| crystal | method | remark | result |
|---|---|---|---|
| amorphous Ga-Zn-W-In-O (cation ratio Ga:Zn:W:In = 37:34:20:9) | r2SCAN+rVV10 | a learned potential made the glass | density 5.811 g/cm³; Young's modulus 71.7 GPa; mean coordination of the cations 4.58; mean bond length 1.924 Å; formation energy -1.93 eV/atom |
| amorphous Hf-Nb-O (cation ratio Hf:Nb = 53:47) | r2SCAN+rVV10 | a learned potential made the glass | density 6.842 g/cm³; Young's modulus 102 GPa; mean coordination of the cations 6.06; mean bond length 2.045 Å; formation energy -3.28 eV/atom |
| amorphous gallium-germanium-sulfur (15 at.% Ga, 16 at.% Ge and 69 at.% S) | a learned potential | - | density 2.689 g/cm³; number density 36.63 atoms/nm³; mean coordination 2.69 |
| iron-cobalt-zirconium-boron glass (45 at.% Fe, 35 at.% Co, 5 at.% Zr and 15 at.% B) | DFT-r2SCAN | a learned potential made the glass | density 7.756 g/cm³; mean coordination 12.3; mean bond length 2.511 Å; formation energy -0.00283 eV/atom |
| amorphous arsenic-antimony-selenium (5 at.% As, 41 at.% Sb and 54 at.% Se) | r2SCAN+rVV10 | a learned potential made the glass | density 5.266 g/cm³; Young's modulus 20.8 GPa; mean coordination 2.54; mean bond length 2.650 Å; formation energy -0.153 eV/atom |
| amorphous silicon-selenium-sulfur (15 at.% Si, 50 at.% Se and 35 at.% S) | r2SCAN+rVV10 | a learned potential made the glass | density 3.065 g/cm³; Young's modulus 9.75 GPa; mean coordination 2.30; mean bond length 2.232 Å; formation energy -0.195 eV/atom |
| iron-cobalt-boron glass (70 at.% Fe, 9 at.% Co and 21 at.% B) | DFT-r2SCAN | a learned potential made the glass | density 7.441 g/cm³; mean coordination 12.2; mean bond length 2.460 Å; formation energy 0.0121 eV/atom |
| amorphous Zr50B35W15 | DFT-r2SCAN | a learned potential made the glass | density 7.999 g/cm³; mean coordination 11.3; mean bond length 2.816 Å; formation energy -0.223 eV/atom |
| amorphous Sb35Si14In7Se44 | r2SCAN+rVV10 | a learned potential made the glass | density 4.849 g/cm³; Young's modulus 22.8 GPa; mean coordination 2.85; mean bond length 2.604 Å; formation energy -0.221 eV/atom |
| amorphous Si-B-K-P-O (cation ratio Si:B:K:P = 50:22:20:8) | r2SCAN+rVV10 | a learned potential made the glass | density 2.191 g/cm³; Young's modulus 39.5 GPa; mean coordination of the cations 4.32; mean bond length 1.947 Å; formation energy -2.75 eV/atom |
| amorphous Al61Si22Ge17 oxide | r2SCAN+rVV10 | a learned potential made the glass | density 3.113 g/cm³; Young's modulus 109 GPa; mean coordination of the cations 4.35; mean bond length 1.762 Å; formation energy -2.84 eV/atom |
| amorphous Zn50Ge25W20Mg5 oxide | r2SCAN+rVV10 | a learned potential made the glass | density 5.231 g/cm³; Young's modulus 61.0 GPa; mean coordination of the cations 4.44; mean bond length 1.898 Å; formation energy -1.88 eV/atom |